Computed values

BaIn2As2 (001) (space group P2/m), Ba termination above In, from the bulk band edges; HSE06 hybrid DFT; electron affinity: 2.78 eV